| Crystal | Symmetry | System | Method | Remark | Result | experimental value |
|---|---|---|---|---|---|---|
| AlBrF4 | P2_1/c | - | HSE06 | - | calculated least direct gap 4.13 eV | - |
| MnPoO3 | R-3 | - | r²SCAN+U | - | calculated least direct gap 2.19 eV | - |
| ZrO(NO3)2 (zirconyl nitrate) | Pbcn | - | r²SCAN+rVV10 | - | calculated least direct gap 3.74 eV | - |
| FeF3 (iron(III) fluoride) | Pmma | - | HSE06 | - | calculated least direct gap 4.98 eV; density 3.17 g/cm³; energy above competing phases 8 meV/atom | FeF3 (D0_12, R-3c): density 3.52 g/cm³ |
| AlSi4C4N | P3m1 | - | HSE06 | - | calculated least direct gap 3.83 eV | - |
| CuFeO(AsO4) | C2/c | - | HSE06 | - | calculated least direct gap 3.39 eV; calculated band gap with spin-orbit coupling 3.36 eV | - |
| VTcO4 | I4_1md | - | r²SCANh | - | calculated least direct gap 1.26 eV; density 5.69 g/cm³; energy above competing phases -4 meV/atom | - |
| TlFeO3 | P6_3/mmc | - | HSE06 | - | calculated least direct gap 2.56 eV | - |
| Lu2HgSiO6 | P2_1/c | - | r²SCAN+rVV10 | - | calculated least direct gap 3.32 eV | - |
| Mg4BeSi5F30 | P1 | - | HSE06 | - | calculated least direct gap 10.02 eV | - |
| CoIn2GaO6 | Amm2 | - | HSE06 | - | calculated least direct gap 2.60 eV | - |
| Mg5As2Te2 | P-3m1 | - | HSE06 | - | calculated least direct gap 1.96 eV | - |
| RhC2O5 | Pbam | - | r²SCAN+rVV10 | - | calculated least direct gap 1.70 eV | - |
| CaPb3Se4 | Pm-3m | - | r²SCAN+rVV10 | - | calculated least direct gap 0.59 eV | - |
| WO3 (tungsten trioxide) | R3c | - | HSE06 | - | calculated least direct gap 3.66 eV; calculated band gap with spin-orbit coupling 3.53 eV | WO3 (P21/c): smallest direct gap 3.5 eV (direct optical gap, photoelectrochemical), band gap 2.6 eV (n-type) |
| FeIn2Te4 | Cm | - | HSE06 | - | calculated least direct gap 1.31 eV | - |
| NiZrSnO6 | P321 | - | r²SCAN+U+rVV10 | - | calculated least direct gap 1.82 eV | - |
| Sc2TiSnO6 | R-3 | - | r²SCAN+rVV10 | - | calculated least direct gap 2.71 eV | - |
| Cs2BiCu3S4 | C2/m | - | r²SCANh | - | calculated least direct gap 2.24 eV; density 5.02 g/cm³; energy above competing phases 36 meV/atom | - |
| Rb7InGe8Te12 | R3 | - | HSE06 | - | calculated least direct gap 1.97 eV; calculated band gap with spin-orbit coupling 1.85 eV | - |
| Ni2InGaO5 | P2_1/c | - | r²SCAN+U | - | calculated least direct gap 1.86 eV | - |
| Y3ScP4 | R3m | - | HSE06 | - | calculated least direct gap 0.64 eV | - |
| Sr4Ni2O7 | P21/c | - | r²SCAN+U | - | calculated least direct gap 0.99 eV | - |
| La2Ge2VN5 | P2_1 | - | r2SCAN | - | calculated least direct gap 1.73 eV | - |
| Hg2Ru2O7 pyrochlore | - | - | HSE06 | - | calculated least direct gap 1.22 eV | - |
| LiZn3PN4 | P-43m | - | HSE06 | - | calculated least direct gap 3.95 eV | - |
| RbDy2AlO5 | P2_1/c | - | r2SCAN | 4f levels left out | calculated least direct gap 3.47 eV | - |
| PbY2ZrO6 | R3 | - | HSE06 | - | calculated least direct gap 4.42 eV | - |
| BaNi2TiO6 | Cm | - | r²SCAN+U | - | calculated least direct gap 1.04 eV | - |
| Ni2Rh2O5 | R-3m | - | r²SCAN+U | - | calculated least direct gap 1.80 eV | - |
| Mg3ZrO5 | C2/m | non-spin-polarized | r2SCAN | - | calculated least direct gap 4.02 eV | - |
| CoF2 | Pa-3 | - | r²SCAN+U | - | calculated least direct gap 3.95 eV | - |